Calculated properties

With DFT (PBEsol), we obtain for the (10-10) surface of Co2Ni2Cu (P-3m1) (4.3 Å film) a γ<sub>surf</sub> of 2.9 J/m^2.